Computed values

At the ωB97M-V//r2SCAN+rVV10 level, the etch step *Al + *OH + HF(g) + H2O(g) → *Al-F + H2O(g) + H2O(g) (HF turning OH into H2O, with H2O as the proton's relay) on hydroxyl-terminated α-Al$_2$O$_3$(0001) with 15.3 bridging OH groups per nm² (simulation cell with a 1.37 nm² cross-section parallel to the surface) (remark: not checked against measurements; a better way to the gas may need less; a surface atom is also pulled from its site) shows a desorption energy of both gaseous products of 1.98 eV.